{"formula": "tungstenite (tungsten disulphide)", "sg": "P6_3/mmc", "case": "Rh-for-W substitution, site fraction 1/8", "xc": "r2SCAN+D3(BJ)", "substitution energy [eV]": 3.99}
{"formula": "ordered Sr0.75Ca0.25Al2", "sg": "R3m", "case": "Ba-for-Sr substitution (next to 12 Al, 3 Ca and 1 Sr), site fraction 1/12", "xc": "r2SCAN meta-GGA", "remark": "doubtful", "substitution energy [eV]": 0.31}
{"formula": "Ga3Al3B2P8", "sg": "R3m", "case": "Se-for-P substitution (site 1 of 8), site fraction 1/24", "xc": "PET-OMat-S+D3(BJ) (machine-learned potential)", "substitution energy [eV]": 0.44}
{"formula": "titanium disilicide", "sg": "C2/c", "case": "Nb-for-Ti substitution, site fraction 1/10", "xc": "MS-PBEl", "remark": "doubtful: it includes the strain energy of another functional's geometry", "substitution energy [eV]": 0.38}
{"formula": "Ti2Sn3SSe9", "sg": "P1", "case": "P-for-Se substitution (site 6 of 9), site fraction 1/18", "xc": "DFT-LDA", "remark": "doubtful: it includes the strain energy of another functional's geometry", "substitution energy [eV]": 1.49}
{"formula": "Mg4Pd2GaAl", "sg": "P-6m2", "case": "In-for-Pd substitution (next to 3 Al and 8 Mg), site fraction 1/8", "xc": "HSE06 hybrid DFT", "remark": "doubtful", "substitution energy [eV]": 2.32}
{"formula": "UPTe", "sg": "I4/mmm", "case": "As-for-P substitution, site fraction 1/10", "xc": "MACE-MPA-0 (machine-learned potential)", "substitution energy [eV]": 0.27}
{"formula": "RuZnSn4", "sg": "I4/mcm", "case": "Cu substituting for Ru, 1 in 4", "xc": "SevenNet-0 (machine-learned potential)", "substitution energy [eV]": 1.09}
{"formula": "BaCuAs", "sg": "P2_13", "case": "La-for-Ba substitution, site fraction 1/16", "xc": "r2SCAN+rVV10", "substitution energy [eV]": 0.43}
{"formula": "CaZnIn5", "sg": "P4/mmm", "case": "Hg substituting for Zn, 1 in 4", "xc": "r2SCAN meta-GGA", "substitution energy [eV]": 0.18}
{"formula": "ordered Ge0.3125Si0.6875", "sg": "Cm", "case": "P-for-Si substitution (site 11 of 11), site fraction 1/22", "xc": "r2SCAN meta-GGA", "substitution energy [eV]": 0.40}
{"formula": "ordered HgS0.25Se0.75", "sg": "Pmn2_1", "case": "P-for-Se substitution (site 2 of 2), site fraction 1/12", "xc": "DFT-LDA", "remark": "doubtful: it includes the strain energy of another functional's geometry", "substitution energy [eV]": 1.17}